PBEsol on HSE06 geometries run on SiO₂ film on (112̄0)-oriented 4H-SiC, O vacancy with added H (charge +1; 0.7 Å into the amorphous SiO2 from the interface; nearest its centre are H at 1.2 Å, O at 1.3 Å and Si at 1.6 Å) in a stack (remark: atoms' shifts narrowly missed their lab check; one small model of the interface; the passivant doesn't stay bonded at the defect) finished: initial-state shift in the 1s binding energy of one carbon atom caused by the defect centered 2.9 Å away = 0.74 eV, initial-state shift in the 2p binding energy of one silicon atom caused by the defect centered 3.0 Å away = 0.66 eV, initial-state shift in the 1s binding energy of one carbon atom caused by the defect centered 3.0 Å away = 0.53 eV, initial-state shift in the 2p binding energy of one silicon atom caused by the defect centered 3.2 Å away = 0.52 eV, initial-state shift in the 1s binding energy of one carbon atom caused by the defect centered 3.2 Å away = 0.74 eV, initial-state shift in the 2p binding energy of one silicon atom caused by the defect centered 3.4 Å away = 0.76 eV